FeInV2O8 (space group Pnnm, no. 58) by r²SCAN+U (remark: the magnetic order is undecided) => magnetic moment 0.42 μB per atom
Mg5Co2O8 (space group Immm, no. 71) by r²SCAN+U (remark: the magnetic order is undecided) => magnetic moment 0.00 μB per atom
LiYGe (space group Pnma) by r2SCAN => magnetic moment 0.00 μB per atom
Ti5MoGa3 (space group P63/mcm) by r2SCAN => magnetic moment 0.12 μB per atom
BaZr6Nb2Sb4S24 (space group P-31m, no. 162) by r2SCAN => magnetic moment 0.00 μB per atom
HfTaOsSn (space group P4/nmm, no. 129) by r2SCAN => magnetic moment 0.00 μB per atom
Ag15Hg2Al15O32 (space group Cm) by r2SCAN => magnetic moment 0.00 μB per atom
Sc2Cr3O12 (space group Fmm2) by r²SCAN+rVV10 => magnetic moment 0.00 μB per atom
ErSiBO5 (space group P2_1/c, no. 14) by r2SCAN (remark: 4f moments left out) => magnetic moment 0.00 μB per atom
NaSr4SiS4 (space group I-4, no. 82) by r2SCAN => magnetic moment 0.00 μB per atom
ordered Ni4Ga0.5Al0.5 (space group Amm2, no. 38) by r2SCAN => magnetic moment 0.30 μB per atom
Ba14AcBi6In6PaO42 (space group R-3, no. 148) by r²SCANh => magnetic moment 0.00 μB per atom
SrYAgTe3 (space group Pnma, no. 62) by r2SCAN => magnetic moment 0.00 μB per atom
Li2ScHfN3 (space group P2_1/m, no. 11) by r2SCAN => magnetic moment 0.00 μB per atom
In2Te5 (space group I4/m, no. 87) by r²SCAN+rVV10 => magnetic moment 0.00 μB per atom
Zr2(CN2)N2 (space group P-3m1) by r2SCAN => magnetic moment 0.00 μB per atom
Ti3BeGe4Sb2 (space group Cmcm) by r2SCAN => magnetic moment 0.00 μB per atom
Al8O7Cl8 (space group P2_1/m, no. 11) by r²SCAN+rVV10 => magnetic moment 0.00 μB per atom
LiNbO3-type ZnTiO3 (space group R3c) by HSE06 => magnetic moment 0.00 μB per atom
AlSi29C29N (space group Cm, no. 8) by r2SCAN => magnetic moment 0.00 μB per atom
BeSiSb2 (space group I-42d, no. 122) by r2SCAN => magnetic moment 0.00 μB per atom
Se6S (space group C2, no. 5) by HSE06 => magnetic moment 0.00 μB per atom
SrPd3Ti4O12 (space group Im-3, no. 204) by HSE06 => magnetic moment 0.00 μB per atom
Li3SbS4 (space group I-42m) by r²SCAN+rVV10 => magnetic moment 0.00 μB per atom